Calculated properties

Ag3BiSe4 (space group P-43m)
functional: MS2
heat of formation: 0.02 eV per atom

NiPbZr2 (space group P21/m, monoclinic)
functional: r²SCAN
heat of formation: -0.32 eV per atom